Simulation summary

- Sc₃Ag₃Te₂Se₄ (No. 12): DFT (PBEsol) shear modulus (Hill average) 24.42 GPa, Young's modulus (Hill average) 65.54 GPa, energy of mixing from ScAgTe2 and ScAgSe2 in the P-3m1 structure 8.037 meV/atom, Poisson's ratio (Hill average) 0.342, longitudinal speed of sound in a polycrystal 3.987 km/s, transverse speed of sound in a polycrystal 1.954 km/s
- V4Mn3Mo (Im-3m): PET-OMat-S (machine-learned potential) shear modulus (Hill average) 99.27 GPa, Young's modulus (Hill average) 258.2 GPa, highest zone-centre vibration of the computed cell 333.7 cm⁻¹, energy of mixing from VMo and VMn in the Pm-3m structure 44.07 meV/atom, Poisson's ratio (Hill average) 0.301, longitudinal speed of sound in a polycrystal 6.739 km/s
- NaAg₃Al₂B₂S₈ (No. 5): MACE-MPA-0 (machine-learned potential) shear modulus (Hill average) 22.14 GPa, Young's modulus (Hill average) 59.84 GPa, highest zone-centre vibration of the computed cell 576.3 cm⁻¹, Poisson's ratio (Hill average) 0.351, longitudinal speed of sound in a polycrystal 5.141 km/s, transverse speed of sound in a polycrystal 2.462 km/s
- VNi₃ (No. 59): PET-OMat-S (machine-learned potential) shear modulus (Hill average) 89.01 GPa, Young's modulus (Hill average) 233.1 GPa, Poisson's ratio (Hill average) 0.309, longitudinal speed of sound in a polycrystal 6.180 km/s, transverse speed of sound in a polycrystal 3.246 km/s, elastic Debye temperature 483.7 K
- ordered Mg₀.₅Hg₀.₂₅Zn₀.₂₅S (No. 160): PET-OMat-S (machine-learned potential) shear modulus (Hill average) 20.49 GPa, Young's modulus (Hill average) 54.78 GPa, elastic constant C11 87.17 GPa, elastic constant C12 40.05 GPa, elastic constant C13 37.30 GPa, elastic constant C33 100.2 GPa
- Zn₃SeTe₂ (No. 186): PET-OMat-S (machine-learned potential) shear modulus (Hill average) 21.85 GPa, Young's modulus (Hill average) 56.44 GPa, elastic constant C11 76.38 GPa, elastic constant C12 35.18 GPa, elastic constant C13 22.08 GPa, elastic constant C33 95.49 GPa
- ordered AgAl₀.₂₅Ga₀.₇₅Se₂ (No. 1): PET-OMAD-S (machine-learned potential) shear modulus (Hill average) 16.80 GPa, Young's modulus (Hill average) 45.87 GPa, highest zone-centre vibration of the computed cell 352.1 cm⁻¹, energy of mixing from AgAlSe2 and AgGaSe2 in the Pna21 structure 0.695 meV/atom, Poisson's ratio (Hill average) 0.365, longitudinal speed of sound in a polycrystal 3.772 km/s
- Ca₃Bi₃As₂PS₃ (No. 8): DFT (PBEsol) shear modulus (Hill average) 35.37 GPa, Young's modulus (Hill average) 88.18 GPa, Poisson's ratio (Hill average) 0.246, longitudinal speed of sound in a polycrystal 4.278 km/s, transverse speed of sound in a polycrystal 2.482 km/s, elastic Debye temperature 281.6 K
- Au₅Ag₆Sn (No. 71): PET-MAD-S 1.6 (machine-learned potential) shear modulus (Hill average) 21.72 GPa, Young's modulus (Hill average) 60.75 GPa, Poisson's ratio (Hill average) 0.399, longitudinal speed of sound in a polycrystal 3.095 km/s, transverse speed of sound in a polycrystal 1.271 km/s, elastic Debye temperature 163.4 K
- ordered Cd₀.₇₅Zn₀.₂₅S₀.₅Te₀.₅ (No. 156): Stillinger-Weber (force field) shear modulus (Hill average) 27.50 GPa, Young's modulus (Hill average) 70.46 GPa, elastic constant C11 87.98 GPa, elastic constant C12 34.50 GPa, elastic constant C13 34.54 GPa, elastic constant C33 100.5 GPa
- NbV₃O₁₀ (No. 6): PET-OMAD-S+D3(BJ) (machine-learned potential) shear modulus (Hill average) 35.91 GPa, Young's modulus (Hill average) 88.91 GPa, highest zone-centre vibration of the computed cell 1070 cm⁻¹, energy of mixing from V2O5 and Nb2O5 in the P21/m structure 14.30 meV/atom, Poisson's ratio (Hill average) 0.238
- HfTaSi (No. 139): MACE-MPA-0 (machine-learned potential) shear modulus (Hill average) 65.80 GPa, Young's modulus (Hill average) 175.6 GPa, elastic constant C11 219.8 GPa, elastic constant C12 194.9 GPa, elastic constant C13 117.9 GPa, elastic constant C33 293.4 GPa